Computed values

| formula | space group | case | functional | remark | result |
|---|---|---|---|---|---|
| scandium gallium oxide Sc3GaO6 | #148 | hole-type charge carriers | HSE06 + spin-orbit coupling | - | Seebeck coefficient at 600 K and a carrier concentration of 1e+18 cm⁻³ 816 μV K⁻¹; Seebeck coefficient at 600 K and a carrier concentration of 1e+19 cm⁻³ 618 μV K⁻¹; Seebeck coefficient at 600 K and a carrier concentration of 1e+20 cm⁻³ 420 μV K⁻¹; Seebeck coefficient at 600 K and a carrier concentration of 1e+21 cm⁻³ 226 μV K⁻¹ |
| ScCoC2 | P4/nmm | electrons | r²SCAN + spin-orbit coupling | The undoped crystal's own electrons and holes change the coefficient by 10 μV/K or more up to 10²¹ per cm³ at 300 K, up to 10²¹ at 600 K and up to 10²¹ at 900 K, and the second set's often at heavier doping and lower temperature too. Those values hang on the overlap, and on giving electrons and holes the same relaxation time. r2SCAN can close a real gap | Seebeck coefficient at 600 K and a carrier concentration of 1e+18 cm⁻³ -13 μV K⁻¹; Seebeck coefficient at 600 K and a carrier concentration of 1e+19 cm⁻³ -13 μV K⁻¹; Seebeck coefficient at 600 K and a carrier concentration of 1e+20 cm⁻³ -13 μV K⁻¹; Seebeck coefficient at 600 K and a carrier concentration of 1e+21 cm⁻³ -15 μV K⁻¹ |
| Ba3Cu2Sc2O5S2 | I4/mmm | electrons | r²SCAN + spin-orbit coupling | - | Seebeck coefficient at 600 K and a carrier concentration of 1e+18 cm⁻³ -501 μV K⁻¹; Seebeck coefficient at 600 K and a carrier concentration of 1e+19 cm⁻³ -304 μV K⁻¹; Seebeck coefficient at 600 K and a carrier concentration of 1e+20 cm⁻³ -122 μV K⁻¹ |
| Bi2Ge3O9 | #176 | hole-type charge carriers | HSE06 + spin-orbit coupling | - | Seebeck coefficient at 600 K and a carrier concentration of 1e+18 cm⁻³ 646 μV K⁻¹; Seebeck coefficient at 600 K and a carrier concentration of 1e+19 cm⁻³ 448 μV K⁻¹; Seebeck coefficient at 600 K and a carrier concentration of 1e+20 cm⁻³ 255 μV K⁻¹; Seebeck coefficient at 600 K and a carrier concentration of 1e+21 cm⁻³ 93 μV K⁻¹ |
| CdLi2O4Si | #31 | hole-type charge carriers | r²SCAN + spin-orbit coupling | - | Seebeck coefficient at 600 K and a carrier concentration of 1e+18 cm⁻³ 815 μV K⁻¹; Seebeck coefficient at 600 K and a carrier concentration of 1e+19 cm⁻³ 617 μV K⁻¹; Seebeck coefficient at 600 K and a carrier concentration of 1e+20 cm⁻³ 419 μV K⁻¹; Seebeck coefficient at 600 K and a carrier concentration of 1e+21 cm⁻³ 224 μV K⁻¹ |
| NaCl-type SbTm | - | hole-type charge carriers | HSE06 | - | Seebeck coefficient at 600 K and a carrier concentration of 1e+18 cm⁻³ -9 μV K⁻¹; Seebeck coefficient at 600 K and a carrier concentration of 1e+19 cm⁻³ -9 μV K⁻¹; Seebeck coefficient at 600 K and a carrier concentration of 1e+20 cm⁻³ -8 μV K⁻¹; Seebeck coefficient at 600 K and a carrier concentration of 1e+21 cm⁻³ 8 μV K⁻¹ |
| irarsite (IrAsS) | P213 | holes | HSE06 + spin-orbit coupling | - | Seebeck coefficient at 600 K and a carrier concentration of 1e+18 cm⁻³ 668 μV K⁻¹; Seebeck coefficient at 600 K and a carrier concentration of 1e+19 cm⁻³ 471 μV K⁻¹; Seebeck coefficient at 600 K and a carrier concentration of 1e+20 cm⁻³ 278 μV K⁻¹; Seebeck coefficient at 600 K and a carrier concentration of 1e+21 cm⁻³ 128 μV K⁻¹ |
| strontium niobium oxide SrNb8O14 | #55 | conduction-band electrons | r²SCAN + spin-orbit coupling | The undoped crystal's own electrons and holes change the coefficient by 10 μV/K or more up to 10¹⁹ per cm³ at 600 K and up to 10²⁰ at 900 K, and the second set's often at heavier doping and lower temperature too. Those values hang on the gap, and on giving electrons and holes the same relaxation time. r2SCAN usually makes a gap too narrow. HSE06 gives these bands a gap of 0.92 eV | Seebeck coefficient at 600 K and a carrier concentration of 1e+18 cm⁻³ -270 μV K⁻¹; Seebeck coefficient at 600 K and a carrier concentration of 1e+19 cm⁻³ -320 μV K⁻¹; Seebeck coefficient at 600 K and a carrier concentration of 1e+20 cm⁻³ -267 μV K⁻¹; Seebeck coefficient at 600 K and a carrier concentration of 1e+21 cm⁻³ -84 μV K⁻¹ |